Calculations on Ga₂NP in #160 with PBE yield a ΔH_f of -0.18 eV/atom.
With PBEsol, we obtain for B₃P₂N in #36 a ΔH_f of -0.46 eV/atom.
Calculations on ScIn4GaN6 in P3m1 (+0.5% biaxial strain in the (0001) plane) with LDA yield an atomic volume of 14.3 Å^3/atom.
With r²SCAN, we obtain for PdTe₂ (palladium ditelluride) in #205 (remark: without LO-TO splitting) a highest phonon wavenumber at q = 0 (without LO–TO splitting) of 147 cm-1.